Simulation summary

* In₂O₄SiZn (space group C2/m), +4.5% biaxial strain in the (001) plane, other dimensions held: r²SCAN theoretical energy band gap 0.00 eV
* Mo₃V (space group Fm3̄m), at 7.5 GPa: r²SCAN theoretical energy band gap 0.00 eV
* Hg₃PbS₂Se₂ (space group Fmm2): HSE theoretical energy band gap 1.43 eV
* AlCl₆Y (space group C2), +2% biaxial strain in the (001) plane: B3LYP theoretical energy band gap 6.11 eV
* Br₆Ca₂Pb (space group P3̄1m): DD-r²SCANH theoretical energy band gap 5.71 eV
* B2 RuTa: OFR2 theoretical energy band gap 0.00 eV
* Li2BeSiTe4 (space group P1), +4.5% biaxial strain in the (001) plane: sX-LDA theoretical energy band gap 0.90 eV
* C₁₂H₈N₂Te₄ (space group P1̄), -1% biaxial strain in the (001) plane: HSE06+D3(BJ) theoretical energy band gap 0.00 eV
* MgCd2ZnS4 (space group P-42m), on the lattice of MgCd2ZnSe4: HSE theoretical energy band gap 2.36 eV
* CuNiRh₄ (space group P3m1): SCAN+rVV10 theoretical energy band gap 0.00 eV
* LaNiAl (space group P-62m): vdW-DF2 theoretical energy band gap 0.00 eV; vs lab value: LaNiAl (phase not stated): band gap = 0 eV (a metal, no gap)
* Os2Ir (space group C2/m), on the lattice of Fe2Ir: GGA-PBEsol theoretical energy band gap 0.00 eV